Calculated properties

| Crystal | Space group | Theory | ΔEf [eV per atom] |
|---|---|---|---|
| Pb2SeTe | No. 25 | WC | -0.42 |
| radium cadmium phosphide RaCd2P2 | No. 164 | SCAN | -0.64 |
| W-Co compound WCo | No. 123 | r2SCAN+rVV10 | 0.18 |
| titanium tin selenide TiSn3Se8 | No. 10 | r2SCAN+D3(BJ) | -0.62 |
| Pt-Pd-Hg compound Pt2Pd2Hg | No. 71 | HSE06 hybrid DFT | -0.09 |
| In-Ni-Ga compound InNi2Ga | No. 123 | HSE06 hybrid DFT | -0.32 |
| Tl4I3Cl | No. 8 | r2SCAN+rVV10 | -0.97 |
| Hg2Zn3S3Te2 | R3m | PET-MAD-S 1.6 (machine-learned potential) | -0.52 |